{"formula": "ordered BCl1.5I1.5", "sg": "Pm, no. 6", "xc": "PET-OMat-S+D3(BJ) (machine-learned potential)", "E_form [eV/atom]": -0.78}
{"formula": "Lu2Se3 (lutetium(III) selenide)", "sg": "C2/m, no. 12", "xc": "LDA", "E_form [eV/atom]": -1.81}
{"formula": "BaPdO3", "sg": "P63mc, no. 186", "xc": "MS1", "E_form [eV/atom]": -1.68}
{"formula": "Ga3AsS2", "sg": "Immm, no. 71", "xc": "r2SCAN", "E_form [eV/atom]": -0.38}
{"formula": "Hf2Ta3VC6", "sg": "P3m1, no. 156", "xc": "r2SCAN+SOC", "E_form [eV/atom]": -0.84}
{"formula": "RuWCN", "sg": "Pmn21", "xc": "r2SCAN", "E_form [eV/atom]": 0.06}
{"formula": "HfCl4", "sg": "I41/amd", "xc": "PBEsol", "E_form [eV/atom]": -1.78, "expt.": "HfCl4 (P2/c): formation enthalpy -237 kcal/mol (298 K)"}
{"formula": "PbLaZnNbO6", "sg": "R3, no. 146", "xc": "HSE06", "E_form [eV/atom]": -2.40}
{"formula": "Hf2InAl", "sg": "I-4m2", "xc": "PBEsol", "E_form [eV/atom]": -0.27}
{"formula": "SnSi2Ge3", "sg": "P3m1, no. 156", "xc": "PBEsol", "E_form [eV/atom]": 0.08}
{"formula": "SrSc2O4", "sg": "Ama2", "xc": "HSE06", "remark": "doubtful: it includes the strain energy of another functional's geometry", "E_form [eV/atom]": -3.32}
{"formula": "Mg2Cd2SeS3", "sg": "P1, no. 1", "xc": "r2SCAN", "E_form [eV/atom]": -1.15}
{"formula": "In4AsP3", "sg": "Pm-3m", "xc": "HSE06", "E_form [eV/atom]": -0.01}
{"formula": "WPt5", "sg": "R32, no. 155", "xc": "vdW-DF-cx", "remark": "doubtful: it includes the strain energy of another functional's geometry", "E_form [eV/atom]": -0.17}
{"formula": "La2InSi2", "sg": "Immm", "xc": "HSE06", "remark": "doubtful: it includes the strain energy of another functional's geometry", "E_form [eV/atom]": -0.73}
{"formula": "InSiTe3", "sg": "P-31m, no. 162", "xc": "rVV10", "E_form [eV/atom]": -0.18}
{"formula": "GaAsO4 (gallium arsenate)", "sg": "I-4, no. 82", "xc": "r2SCAN", "E_form [eV/atom]": -1.65, "expt.": "GaAsO4 (P3121): formation enthalpy -240.6 kcal/mol (298 K)"}
{"formula": "ordered Sc0.8Ga0.2N", "sg": "Immm, no. 71", "xc": "OFR2", "E_form [eV/atom]": -1.75}
{"formula": "BaSr2Tl3S3Cl3", "sg": "Cm", "xc": "SCAN", "remark": "doubtful: it includes the strain energy of another functional's geometry", "E_form [eV/atom]": -1.81}
{"formula": "Au4In7Sn", "sg": "P-43m, no. 215", "xc": "PET-OMAD-S (machine-learned potential)", "E_form [eV/atom]": -0.23}
{"formula": "AgGaCl4 (silver tetrachlorogallate)", "sg": "I-4, no. 82", "xc": "PBEsol", "E_form [eV/atom]": -0.94}
{"formula": "ZrAgInSn", "sg": "Pmmm, no. 47", "xc": "r2SCAN+SOC", "E_form [eV/atom]": -0.29}
{"formula": "RbNaZn2As2", "sg": "P-3m1", "xc": "vdW-DF", "remark": "doubtful: it includes the strain energy of another functional's geometry", "E_form [eV/atom]": -0.49}
{"formula": "Sr3SeTe2", "sg": "P-3m1, no. 164", "xc": "LDA", "E_form [eV/atom]": -1.87}
{"formula": "zinc-blende boron phosphide", "xc": "PBEsol", "E_form [eV/atom]": -0.44, "expt.": "formation enthalpy -27.6 kcal/mol (cubic, 298 K)"}
{"formula": "Cs2TiI2Br4", "sg": "I4/mmm, no. 139", "xc": "r2SCAN+D3(BJ)-ATM", "E_form [eV/atom]": -1.82}
{"formula": "LaNbO4 (lanthanum niobate)", "sg": "Cmc21, no. 36", "xc": "LDA", "E_form [eV/atom]": -3.43}
{"formula": "Ti3Mo3IrAl", "sg": "R3, no. 146", "xc": "r2SCAN", "E_form [eV/atom]": -0.43}
{"formula": "K2MgBrClI2", "sg": "Immm", "xc": "r2SCAN", "E_form [eV/atom]": -1.88}
{"formula": "NiPd2Cu3P6", "sg": "R-3", "xc": "HSE06", "E_form [eV/atom]": -0.11}
{"formula": "Zn5S2SeTe2", "sg": "R3m, no. 160", "xc": "r2SCAN", "E_form [eV/atom]": -0.73}
{"formula": "Nb2O2IBr3", "sg": "P1, no. 1", "xc": "r2SCAN", "remark": "doubtful: it includes the strain energy of another functional's geometry", "E_form [eV/atom]": -1.79}